Simulation summary

According to rev-vdW-DF2, solid Bi(C3HF6O)3(py)2 (C3HF6O has SMILES [O-]C(C(F)(F)F)C(F)(F)F) (molecular crystal, space group P32, 3 formula units per primitive cell) has a mean Bi-O bond length of 2.196 Å, a mean Bi-N bond length of 2.602 Å, a shortest intermolecular O-H contact of 2.30 Å, a shortest intermolecular F-H contact of 2.40 Å, a shortest intermolecular C-H contact of 2.74 Å and a shortest intermolecular Bi-F contact of 3.44 Å.